GaHgCsTe3 (C2/c) by HSE06 => calculated E_gap 1.70 eV
MoWSe2S2 (P-6m2) by rev-vdW-DF2 => enthalpy of formation -0.74 eV atom⁻¹
Sn2HfS4 (Pnma) by r2SCANh => calculated minimum direct band gap 1.78 eV, theoretical density 5.27 g/cm3, energy relative to competing phases 32 meV atom⁻¹
NiBe2O3 (Cmc21) by r2SCAN => theoretical density 4.27 g/cm3, energy relative to competing phases 115 meV atom⁻¹, cohesive energy of the solid 5.72 eV atom⁻¹
Pt3ZnO7 (P2/m) by r2SCAN+U => enthalpy of formation -0.88 eV atom⁻¹
samarium nitride (P63mc) by r2SCAN, for one domain at 0 K => abs(d33) 60.1 pC/N
InAuNb9 (R3m) by PBEsol => B0 177 GPa
ReNiB (Pnma) by r2SCAN => net magnetization 0.00 μ_B/atom
Ti3LiN4 (Pm-3m), spin-orbit: if heavy by r2SCAN => phonon-limited resistivity at 300 K along the most conductive direction (r2SCAN, with any spin-orbit correction) 23.76 micro-ohm cm, ρ_max/ρ_min over directions (r2SCAN, SOC-corrected where applicable) 1.00, electron-phonon resistivity at 77 K in the Ziman approximation 1.33 micro-ohm cm, temperature coefficient of the phonon-limited resistivity at 300 K (r2SCAN, with any spin-orbit correction) 0.491 % per K, Drude momentum relaxation time of electrons at 300 K in r2SCAN, with any spin-orbit coupling correction included 9.0 fs, ħω_p (r2SCAN, incl. any SOC correction) 4.79 eV
AlLaTeO6 (P312) by r2SCAN => average volume per atom 13.0 Å³/atom
lead dioxide (Fm-3m) by HSE06 => net magnetization 0.00 μ_B/atom
VCu3SeS3 (Pmn21) by r2SCAN+rVV10 => largest eigenvalue of κ_lat (r2SCAN, phonon BTE, T = 300 K) 3.86 W/m-K, κ_lat of a polycrystal with 50 nm grains normalised to the single-crystal value (vdW-corrected r2SCAN, T = 300 K) 44 %
Bi2NaSb3O11 (Pn-3) by r2SCAN => B0 125 GPa
HfTi2N3 (P-3m1) by r2SCAN => net magnetization 0.00 μ_B/atom
rock-salt mercury telluride by r2SCAN+rVV10 => B0 59 GPa [experiment: HgTe (F-43m): bulk modulus = 47.59 GPa]
MoRe3Os4 (P-6m2) by r2SCAN => average volume per atom 14.4 Å³/atom